Relaxed structures from a DFT study of an In vacancy near the interface of Al2O3 on cation-terminated In0.5Ga0.5As(001)

They can include metastable forms and reference structures, such as a clean host or a free molecule. Learned potentials proposed many of the starting structures, and made any amorphous part.

A periodic cell (Al58As48Ga28H2In27O98, charge -3), relaxed in r2SCAN:
261
Lattice="11.849 0 0 0 11.7451 0 0.4268 0.5867 31.418" pbc="T T T"
Ga 2.266 2.792 0.023
In 6.437 5.73 0.174
In 11.526 6.721 0.194
O 7.839 10.529 0.165
Ga 9.041 3.291 0.264
In 6.115 0.025 0.522
Ga 2.965 9.11 0.602
Ga 9.096 9.319 0.879
As 4.355 4.634 1.508
As 7.665 1.797 1.708
As 10.338 4.842 1.685
As 10.682 10.927 1.725
As 1.352 1.363 1.767
As 1.593 7.524 1.849
As 7.605 7.545 1.785
As 4.3 10.674 1.97
In 0.156 3.236 3.045
In 5.966 3.319 3.081
Ga 3.155 6.086 3.123
Ga 9.116 0.301 3.19
In 5.964 9.049 3.192
In 0.094 9.229 3.203
Ga 2.969 0.483 3.323
Ga 8.941 6.15 3.271
As 1.725 4.676 4.638
As 7.629 10.568 4.625
As 4.474 1.851 4.724
As 10.338 1.893 4.685
As 7.577 4.669 4.715
As 4.357 7.637 4.707
As 10.356 7.669 4.68
As 1.717 10.596 4.773
In 6.046 0.288 6.105
In 11.91 0.354 6.109
Ga 3.06 3.261 6.149
In 0.13 6.176 6.079
In 5.999 6.188 6.129
Ga 8.967 9.117 6.112
Ga 8.965 3.247 6.174
Ga 3.045 9.122 6.189
As 1.69 1.781 7.636
As 10.359 4.732 7.621
As 7.608 7.657 7.63
As 4.438 10.595 7.645
As 10.326 10.599 7.613
As 7.61 1.759 7.656
As 4.413 4.726 7.65
As 1.683 7.634 7.653
Ga 3.055 0.312 9.079
Ga 8.982 0.296 9.094
In 6.015 3.249 9.091
In 11.937 3.246 9.088
Ga 3.053 6.177 9.095
Ga 8.992 6.193 9.065
In 6.013 9.115 9.102
In 11.912 9.119 9.068
As 4.414 1.782 10.581
As 10.352 1.761 10.593
As 1.675 4.733 10.583
As 7.632 4.732 10.569
As 4.429 7.615 10.593
As 10.347 7.632 10.591
As 1.667 10.585 10.559
As 7.623 10.567 10.593
In 6.053 0.339 12.028
Ga 3.04 3.263 12.007
Ga 8.997 3.266 12.018
Ga 3.012 9.079 11.976
Ga 8.968 9.076 12.041
In 11.942 0.288 12.072
In 6.056 6.181 12.079
In 11.943 6.179 12.086
As 4.404 10.54 13.383
As 1.665 1.847 13.509
As 7.638 1.844 13.513
As 4.424 4.69 13.513
As 10.32 10.522 13.525
As 10.368 4.676 13.576
As 7.664 7.617 13.611
As 1.673 7.678 13.573
Ga 3.08 0.299 14.771
Ga 8.998 0.33 14.913
Ga 3.058 6.154 14.949
In 6.002 9.178 14.921
In 5.977 3.221 15.029
In 11.939 3.242 15.126
Ga 9.028 6.094 15.094
In 11.812 9.021 15.083
As 1.607 10.733 16.242
As 7.483 10.799 16.348
As 4.505 1.495 16.363
As 4.499 7.601 16.402
As 10.383 1.603 16.536
As 1.779 4.738 16.514
As 7.659 4.557 16.564
As 10.401 7.461 16.723
Ga 2.898 9.085 17.436
Ga 8.792 9.146 17.532
Ga 3.067 2.93 17.652
In 6.42 6.471 17.798
In 0.426 0.491 18.081
Ga 8.899 2.834 18.051
O 1.535 8.03 18.199
In 6.101 0.432 18.319
In 0.527 6.206 18.352
O 7.382 8.202 18.384
O 1.608 2.154 18.605
O 7.901 1.49 18.979
O 4.344 3.345 18.956
H 9.658 3.727 19.068
O 2.834 10.043 19.117
O 8.795 10.166 19.186
O 3.362 6.025 19.53
O 4.344 0.72 19.622
Al 1.389 9.003 19.646
O 5.747 10.275 19.696
O 0.718 4.636 19.807
Al 4.588 4.851 19.803
O 6.078 5.846 19.787
Al 7.237 9.321 19.764
O 11.557 9.372 19.932
O 11.695 11.801 20.028
Al 1.149 2.96 20.108
Al 10.245 10.665 20.201
Al 4.059 10.811 20.175
Al 4.388 2.249 20.611
O 11.868 7.016 20.576
Al 8.052 1.461 20.804
O 6.293 2.194 20.912
O 11.498 2.497 20.901
Al 3.116 6.824 21.018
O 2.314 8.347 20.997
O 2.616 2.914 21.093
O 9.636 0.494 21.224
O 7.247 8.212 21.172
Al 0.479 5.526 21.297
O 4.768 4.017 21.38
Al 6.253 6.711 21.363
O 8.592 3.08 21.544
Al 11.11 8.415 21.488
O 9.668 9.602 21.511
Al 11.468 0.855 21.782
O 3.232 10.644 21.808
Al 6.732 3.664 21.932
O 7.373 11.921 21.942
Al 10.317 3.267 22.011
O 2.162 5.659 22.017
O 4.597 6.897 21.969
O 4.311 1.197 22.225
O 10.957 4.903 22.234
O 6.956 5.411 22.345
Al 3.084 4.049 22.446
O 1.273 0.924 22.528
O 9.929 7.41 22.492
Al 8.525 8.571 22.49
Al 2.215 9.287 22.523
Al 5.997 1.056 22.641
O 0.42 9.158 22.676
Al 9.03 11.47 22.881
Al 2.894 12.069 22.929
O 10.916 11.475 23.232
O 11.044 2.309 23.329
O 6.524 2.67 23.378
Al 10.249 6.006 23.478
O 1.615 3.756 23.583
O 2.989 8.085 23.612
O 4.185 4.69 23.705
O 8.446 9.966 23.665
Al 3.867 6.513 23.77
O 7.605 7.654 23.76
O 8.844 1.173 23.993
Al 1.098 2.079 23.959
Al 7.272 5.959 24.049
O 2.03 10.341 24.12
O 8.947 5.11 24.212
Al 11.942 10.346 24.155
O 2.8 1.32 24.428
O 11.75 6.354 24.382
O 6.178 12.167 24.399
Al 7.323 1.752 24.634
O 5.388 6.722 24.649
Al 1.225 5.154 24.666
Al 10.326 1.686 24.961
O 10.733 9.38 25.049
Al 2.496 8.857 25.114
Al 8.132 8.871 25.059
Al 5.087 4.578 25.233
O 6.833 4.729 25.249
O 2.659 6.015 25.16
O 6.279 9.478 25.348
O 12.104 1.785 25.517
O 9.355 7.424 25.538
Al 11.271 7.732 25.593
O 10.191 3.36 25.831
Al 8.529 4.123 25.764
Al 5.469 8.022 25.859
Al 6.037 11.156 25.868
Al 3.682 1.439 25.961
O 4.673 2.978 25.963
O 7.8 2.482 26.107
O 1.08 8.516 26.091
O 12.12 11.049 26.097
O 1.145 4.324 26.22
O 3.776 8.448 26.255
O 9.709 12.21 26.308
Al 10.143 10.433 26.505
O 4.517 11.716 26.531
O 8.496 9.665 26.623
O 4.588 5.36 26.844
Al 11.617 3.449 26.923
Al 2.695 5.065 26.953
O 11.164 6.576 26.975
Al 0.717 0.818 27.067
O 2.361 1.532 27.135
Al 9.397 6.61 27.086
O 6.631 7.41 27.056
O 6.902 11.971 27.226
O 8.661 5.052 27.305
Al 8.375 1.216 27.371
Al 0.744 9.879 27.456
Al 4.892 3.631 27.732
Al 2.964 7.896 27.792
O 1.988 6.43 27.858
O 10.922 9.468 27.874
O 11.46 1.995 27.981
Al 7.66 8.809 28.068
O 3.168 3.822 28.163
Al 5.74 6.298 28.194
Al 12.161 6.173 28.349
O 4.919 2.041 28.43
O 8.98 7.523 28.45
O 2.19 9.317 28.392
O 0.934 11.413 28.441
Al 5.358 12.026 28.445
O 8.669 2.711 28.523
O 11.796 4.45 28.507
O 6.252 4.574 28.508
O 6.07 9.623 28.504
O 4.348 7.373 28.674
Al 3.078 1.966 28.755
Al 7.985 4.304 28.817
O 9.252 12.174 28.928
Al 10.134 1.916 29.175
O 3.66 11.893 29.175
Al 10.158 8.598 29.33
O 8.602 9.628 29.362
Al 2.284 10.854 29.43
O 11.587 7.265 29.552
O 6.523 7.096 29.695
Al 5.367 8.494 29.65
Al 8.104 11.19 29.84
O 1.766 2.284 29.904
O 6.524 12.019 29.854
Al 0.503 3.525 29.958
O 10.708 2.895 30.528
O 8.297 4.789 30.503
H 4.11 3.24 30.788
O 1.332 4.622 31.031
O 2.062 10.401 31.048
O 10.495 8.855 31.086
O 4.784 8.919 31.167

A periodic cell (Al58As48Ga28H2In27O98, charge -2, net moment 1 μB), relaxed in r2SCAN:
261
Lattice="11.849 0 0 0 11.7451 0 0.4268 0.5867 31.418" pbc="T T T"
Ga 2.115 2.512 0.036
In 6.523 5.812 0.142
Ga 9.059 3.311 0.238
In 11.537 6.806 0.191
O 7.93 10.641 0.151
In 6.141 0.085 0.515
Ga 2.968 9.154 0.583
Ga 9.167 9.42 0.818
As 4.456 4.727 1.463
As 7.69 1.843 1.715
As 10.35 4.882 1.651
As 1.622 7.555 1.838
As 7.68 7.639 1.766
As 1.18 1.223 1.906
As 4.317 10.702 1.944
As 10.771 11.007 1.856
In 0.096 3.277 3.077
In 5.981 3.369 3.07
Ga 3.211 6.12 3.092
Ga 9.123 0.402 3.248
In 5.988 9.091 3.179
Ga 8.957 6.178 3.255
In 0.145 9.201 3.273
Ga 2.944 0.374 3.384
As 1.759 4.692 4.59
As 7.657 10.602 4.611
As 4.447 1.866 4.668
As 10.342 1.945 4.748
As 7.591 4.703 4.709
As 4.391 7.668 4.696
As 10.358 7.675 4.689
As 1.72 10.565 4.861
In 6.041 0.323 6.078
Ga 3.066 3.272 6.135
In 0.155 6.177 6.067
In 6.015 6.213 6.132
Ga 8.978 9.143 6.121
In 11.917 0.38 6.151
Ga 8.954 3.299 6.212
Ga 3.091 9.106 6.236
As 1.708 1.811 7.64
As 7.599 1.781 7.648
As 4.42 4.739 7.631
As 10.379 4.762 7.628
As 7.619 7.683 7.627
As 4.466 10.621 7.645
As 10.331 10.614 7.621
As 1.695 7.629 7.655
Ga 3.071 0.332 9.082
Ga 8.977 0.317 9.095
In 6.012 3.269 9.097
In 11.946 3.266 9.101
Ga 3.064 6.177 9.099
Ga 9.008 6.223 9.07
In 6.029 9.137 9.113
In 11.925 9.128 9.07
As 1.678 10.602 10.547
As 4.421 1.8 10.583
As 10.354 1.777 10.584
As 1.684 4.748 10.587
As 7.64 4.754 10.556
As 4.437 7.628 10.582
As 10.358 7.652 10.593
As 7.632 10.59 10.597
In 6.059 0.358 12.035
Ga 3.045 3.276 12.013
Ga 9 3.285 12.014
Ga 3.019 9.093 11.97
Ga 8.978 9.096 12.044
In 11.947 0.302 12.067
In 6.064 6.197 12.077
In 11.951 6.195 12.092
As 4.409 10.553 13.376
As 1.666 1.861 13.502
As 7.644 1.865 13.509
As 4.431 4.707 13.507
As 10.328 10.54 13.521
As 10.371 4.691 13.568
As 7.668 7.636 13.603
As 1.679 7.698 13.567
Ga 3.082 0.312 14.765
Ga 9.003 0.347 14.908
Ga 3.064 6.172 14.943
In 6.003 9.192 14.919
In 5.98 3.24 15.028
In 11.939 3.255 15.122
Ga 9.033 6.112 15.088
In 11.816 9.037 15.083
As 1.613 10.748 16.235
As 7.486 10.816 16.339
As 4.507 1.51 16.353
As 4.5 7.615 16.398
As 10.386 1.617 16.529
As 1.781 4.753 16.501
As 7.665 4.576 16.555
As 10.404 7.476 16.716
Ga 2.898 9.099 17.435
Ga 8.791 9.161 17.525
Ga 3.066 2.944 17.642
In 6.423 6.485 17.793
Ga 8.902 2.849 18.043
In 0.43 0.503 18.073
O 1.532 8.046 18.191
In 6.099 0.445 18.312
In 0.535 6.218 18.344
O 7.38 8.218 18.376
O 1.607 2.17 18.595
O 4.34 3.364 18.946
O 7.9 1.505 18.966
H 9.659 3.743 19.06
O 2.827 10.059 19.112
O 8.79 10.182 19.177
O 3.355 6.044 19.524
O 4.34 0.736 19.61
Al 1.38 9.016 19.641
O 5.742 10.292 19.686
O 0.717 4.652 19.799
Al 4.582 4.87 19.794
O 6.073 5.864 19.78
Al 7.233 9.337 19.757
O 11.544 9.383 19.918
O 11.695 11.811 20.018
Al 1.147 2.976 20.098
Al 10.239 10.678 20.189
Al 4.054 10.827 20.166
Al 4.385 2.268 20.595
O 11.869 7.032 20.569
Al 8.052 1.479 20.791
O 6.292 2.21 20.899
O 11.495 2.511 20.89
Al 3.114 6.842 21.013
O 2.312 8.365 20.991
O 2.612 2.931 21.085
O 9.634 0.51 21.211
O 7.242 8.23 21.168
Al 0.479 5.542 21.289
O 4.766 4.035 21.37
Al 6.249 6.729 21.356
O 8.59 3.097 21.532
Al 11.1 8.428 21.475
O 9.661 9.622 21.507
Al 11.464 0.866 21.76
O 3.227 10.663 21.804
Al 6.728 3.684 21.916
O 7.371 11.937 21.928
Al 10.315 3.283 21.999
O 2.161 5.676 22.014
O 4.594 6.913 21.967
O 4.31 1.22 22.207
O 10.957 4.918 22.224
O 6.953 5.429 22.338
Al 3.083 4.065 22.438
O 1.265 0.941 22.514
O 9.923 7.426 22.486
Al 8.519 8.587 22.486
Al 2.21 9.303 22.518
Al 5.996 1.077 22.619
O 0.411 9.175 22.658
Al 9.025 11.484 22.866
Al 2.892 12.1 22.9
O 10.91 11.497 23.226
O 11.044 2.333 23.324
O 6.518 2.692 23.363
Al 10.249 6.018 23.467
O 1.613 3.773 23.579
O 2.979 8.096 23.609
O 4.18 4.704 23.702
O 8.444 9.984 23.664
Al 3.861 6.526 23.763
O 7.597 7.67 23.758
Al 1.087 2.098 23.943
O 8.839 1.193 23.975
Al 7.271 5.973 24.04
O 2.009 10.344 24.122
Al 11.933 10.355 24.13
O 8.946 5.127 24.209
O 2.794 1.337 24.405
O 11.745 6.365 24.382
O 6.173 12.189 24.383
Al 7.319 1.774 24.611
Al 1.229 5.17 24.664
O 5.375 6.731 24.656
Al 10.32 1.7 24.942
O 10.736 9.389 25.04
Al 2.483 8.865 25.11
Al 8.126 8.888 25.056
Al 5.08 4.604 25.233
O 6.828 4.749 25.247
O 2.66 6.031 25.167
O 6.275 9.495 25.341
O 12.1 1.808 25.514
O 9.347 7.444 25.538
Al 11.265 7.741 25.587
O 10.182 3.372 25.829
Al 8.523 4.139 25.754
Al 6.032 11.176 25.846
Al 3.684 1.451 25.927
Al 5.459 8.042 25.851
O 4.665 2.997 25.967
O 7.79 2.498 26.092
O 1.078 8.521 26.107
O 12.103 11.062 26.095
O 1.148 4.336 26.221
O 3.766 8.469 26.255
O 9.705 12.23 26.288
Al 10.145 10.452 26.488
O 4.514 11.733 26.512
O 8.495 9.684 26.625
Al 11.618 3.454 26.901
O 4.579 5.367 26.86
Al 0.714 0.826 27.048
Al 2.692 5.065 26.967
O 11.154 6.588 26.975
O 2.362 1.536 27.105
Al 9.386 6.627 27.081
O 6.618 7.435 27.056
O 6.896 11.982 27.217
Al 8.364 1.229 27.34
O 8.654 5.067 27.3
Al 0.737 9.889 27.449
Al 4.893 3.634 27.738
Al 2.949 7.905 27.783
O 1.982 6.431 27.875
O 10.914 9.489 27.871
O 11.472 2.015 27.988
Al 7.646 8.829 28.065
O 3.167 3.813 28.187
Al 5.729 6.317 28.189
Al 12.148 6.187 28.345
O 4.928 2.041 28.444
O 8.977 7.546 28.445
O 2.169 9.313 28.411
O 0.938 11.427 28.428
Al 5.371 12.009 28.434
O 8.65 2.718 28.515
O 11.805 4.459 28.508
O 6.245 4.593 28.521
O 6.054 9.67 28.489
Al 3.091 1.933 28.71
O 4.339 7.395 28.671
Al 7.981 4.319 28.805
O 9.252 12.173 28.885
Al 10.115 1.918 29.146
O 3.666 11.878 29.15
Al 10.154 8.626 29.311
O 8.578 9.63 29.39
Al 2.277 10.859 29.422
O 11.566 7.266 29.563
Al 5.353 8.53 29.629
O 6.528 7.146 29.676
Al 8.113 11.217 29.825
O 1.764 2.215 29.871
Al 0.483 3.479 29.917
O 6.529 12.025 29.864
O 10.694 2.871 30.513
O 8.319 4.822 30.486
O 10.564 8.961 31.05
O 1.301 4.445 31.119
O 4.781 8.962 31.147
O 2.053 10.464 31.058
H 4.07 2.997 31.193

A periodic cell (Al58As48Ga28H2In27O98, net moment 1 μB), relaxed in r2SCAN:
261
Lattice="11.849 0 0 0 11.7451 0 0.4268 0.5867 31.418" pbc="T T T"
O 7.705 10.373 0.048
In 6.565 5.503 0.064
Ga 1.771 2.694 0.202
Ga 9.035 3.124 0.237
In 11.618 6.313 0.188
Ga 8.587 8.754 0.169
In 6.097 11.709 0.482
Ga 2.983 9.066 0.583
H 3.212 3.291 0.674
As 4.517 4.667 1.553
As 11.03 11.274 1.55
As 7.654 1.689 1.685
As 10.236 4.694 1.721
As 1.586 7.441 1.739
As 7.431 7.355 1.765
As 4.259 10.653 1.947
As 1.028 1.149 2.006
In 0.073 9.219 3.013
Ga 9.23 0.319 3.121
In 5.999 3.173 3.134
Ga 3.046 6.083 3.141
In 5.921 9.051 3.176
In 11.79 3.189 3.269
Ga 8.916 6.087 3.26
Ga 2.886 0.245 3.432
As 7.703 10.525 4.502
As 1.711 4.596 4.614
As 10.345 7.667 4.551
As 4.381 1.759 4.675
As 7.547 4.623 4.714
As 4.368 7.559 4.67
As 10.245 1.789 4.827
As 1.613 10.419 4.804
In 6.053 0.211 6.024
In 0.095 6.161 6.02
Ga 8.963 9.066 6.068
In 11.895 0.256 6.182
Ga 3.045 3.193 6.169
Ga 8.892 3.221 6.246
In 5.977 6.126 6.157
Ga 3.035 9.007 6.2
As 1.678 1.725 7.629
As 7.544 1.688 7.642
As 4.389 4.659 7.642
As 10.353 4.709 7.584
As 1.651 7.552 7.635
As 7.606 7.619 7.587
As 4.443 10.528 7.576
As 10.287 10.509 7.617
Ga 3.066 0.249 9.057
Ga 8.945 0.234 9.092
In 5.981 3.186 9.113
In 11.916 3.208 9.081
Ga 3.026 6.108 9.098
Ga 8.989 6.161 9.052
In 11.893 9.046 9.081
In 6.005 9.068 9.084
As 7.629 4.685 10.527
As 1.671 10.527 10.515
As 4.396 1.712 10.578
As 10.33 1.71 10.554
As 1.653 4.677 10.577
As 4.418 7.563 10.554
As 10.327 7.575 10.595
As 7.594 10.52 10.584
In 11.936 0.23 12.033
Ga 3.024 3.205 12.005
Ga 8.983 3.219 12.003
In 6.064 6.142 12.049
Ga 3.016 9.038 11.96
Ga 8.944 9.034 12.044
In 6.045 0.293 12.051
In 11.936 6.131 12.098
As 4.402 10.485 13.386
As 1.659 1.767 13.479
As 7.635 1.807 13.51
As 4.441 4.647 13.466
As 1.666 7.659 13.548
As 10.304 10.492 13.496
As 10.35 4.627 13.558
As 7.628 7.588 13.606
Ga 3.066 11.976 14.782
Ga 9.006 0.299 14.922
Ga 3.117 6.164 14.886
In 5.974 3.194 15.027
In 5.983 9.147 14.972
In 11.902 3.135 15.075
Ga 8.995 6.052 15.07
In 11.798 9.012 15.067
As 1.867 4.611 16.327
As 1.592 10.689 16.265
As 4.525 1.436 16.35
As 7.5 10.773 16.372
As 4.446 7.597 16.452
As 10.398 1.542 16.558
As 7.641 4.547 16.561
As 10.375 7.434 16.684
Ga 3.113 2.888 17.632
Ga 2.808 9.049 17.559
Ga 8.805 9.147 17.606
In 6.429 6.496 17.792
Ga 8.912 2.818 18.033
In 0.579 6.066 18.011
In 0.5 0.466 18.136
O 1.45 7.932 18.265
In 6.104 0.42 18.353
O 7.384 8.213 18.44
O 1.594 2.232 18.576
O 4.365 3.379 18.934
O 7.92 1.489 18.992
H 9.675 3.736 19.026
O 2.735 10.015 19.157
O 8.766 10.191 19.267
O 3.436 6.097 19.527
O 4.307 0.741 19.618
O 0.712 4.814 19.739
O 5.698 10.293 19.694
Al 4.628 4.89 19.776
O 6.131 5.873 19.797
Al 1.157 8.705 19.809
Al 7.199 9.361 19.798
Al 1.147 3.11 20.045
O 11.413 9.442 19.988
Al 3.979 10.816 20.149
O 11.675 11.885 20.065
Al 10.204 10.779 20.246
Al 4.376 2.294 20.578
Al 8.067 1.52 20.817
O 12.012 7.289 20.763
O 6.298 2.221 20.9
O 11.508 2.638 20.85
O 2.607 3.022 21.042
Al 3.194 6.891 21.017
O 2.4 8.413 21.053
O 7.255 8.289 21.239
O 9.669 0.612 21.291
Al 0.527 5.689 21.254
O 4.798 4.068 21.358
Al 6.29 6.755 21.36
O 8.589 3.168 21.52
Al 11.06 8.604 21.624
O 9.633 9.852 21.705
Al 11.473 1.014 21.761
O 3.244 10.731 21.836
Al 6.727 3.728 21.9
O 7.377 11.949 21.927
Al 10.32 3.4 21.962
O 2.209 5.728 21.997
O 4.652 6.963 21.998
O 4.293 1.316 22.209
O 10.976 5.045 22.158
Al 3.109 4.117 22.414
O 6.997 5.472 22.354
O 1.264 0.998 22.522
O 9.895 7.549 22.533
Al 5.99 1.121 22.576
Al 8.468 8.685 22.591
Al 2.248 9.376 22.551
O 0.432 9.36 22.713
Al 9.036 11.479 22.896
Al 2.901 12.17 22.899
O 11.062 2.416 23.27
O 6.508 2.737 23.346
Al 10.29 6.102 23.446
O 10.905 11.68 23.499
O 1.634 3.832 23.561
O 3.012 8.149 23.645
O 4.207 4.757 23.683
Al 3.895 6.579 23.749
O 8.426 10.042 23.815
Al 1.097 2.171 23.934
O 7.602 7.719 23.868
O 8.797 1.227 23.957
Al 7.357 5.993 24.04
O 9.019 5.171 24.205
O 2.078 10.415 24.185
Al 11.991 10.463 24.236
O 11.798 6.447 24.344
O 6.122 0.49 24.369
O 2.788 1.414 24.409
Al 7.291 1.81 24.586
Al 1.252 5.221 24.638
O 5.388 6.738 24.699
Al 10.357 1.568 24.822
Al 2.558 8.935 25.142
O 10.791 9.432 25.101
Al 5.125 4.705 25.205
O 6.882 4.775 25.236
O 2.699 6.047 25.177
Al 8.174 8.913 25.18
O 12.121 1.846 25.525
O 6.311 9.556 25.463
O 9.415 7.468 25.583
Al 11.342 7.79 25.592
Al 8.56 4.1 25.715
O 10.169 3.292 25.772
Al 5.98 11.247 25.832
Al 3.66 1.567 25.92
Al 5.526 8.059 25.869
O 4.646 3.108 25.972
O 7.743 2.491 26.094
O 1.157 8.57 26.134
O 12.167 11.096 26.147
O 1.147 4.382 26.195
O 3.844 8.514 26.285
O 9.716 12.194 26.277
Al 10.204 10.448 26.571
O 4.496 11.865 26.551
Al 11.623 3.386 26.799
O 8.59 9.636 26.791
Al 2.731 5.131 26.889
O 4.646 5.461 26.879
O 11.273 6.596 26.935
Al 0.753 0.852 27.075
O 2.355 1.65 27.133
Al 9.518 6.548 27.061
O 6.715 7.489 27.103
O 6.846 11.981 27.235
Al 8.348 1.19 27.287
O 8.727 5.017 27.274
Al 0.836 9.916 27.476
Al 4.901 3.758 27.714
Al 3.049 7.957 27.821
O 2.095 6.473 27.874
O 11.042 9.457 27.929
O 11.481 1.993 28.032
O 3.167 3.925 28.171
Al 5.806 6.346 28.182
Al 7.882 8.649 28.178
Al 0.417 6.124 28.272
O 11.764 4.436 28.409
O 2.284 9.382 28.431
Al 5.33 12.25 28.41
O 4.919 2.22 28.505
O 8.662 2.626 28.485
O 6.306 4.623 28.504
O 9.177 7.414 28.495
O 0.991 11.467 28.466
Al 3.082 2.085 28.722
Al 8.029 4.24 28.744
O 4.491 7.527 28.686
O 9.121 12.017 28.837
O 6.547 9.673 28.886
Al 10.061 1.731 29.127
O 3.665 12.03 29.159
Al 10.442 8.463 29.345
Al 2.347 10.926 29.443
O 11.769 7.169 29.55
O 8.868 9.465 29.606
Al 7.844 10.986 29.64
O 6.644 7.07 29.704
Al 12.193 3.439 29.799
Al 5.541 8.503 29.756
O 6.452 12.121 29.83
O 1.817 2.386 29.961
O 10.642 2.731 30.479
O 8.338 4.682 30.462
O 0.96 4.564 31.041
O 2.146 10.51 31.074
O 10.657 8.647 31.176
O 4.871 8.922 31.23
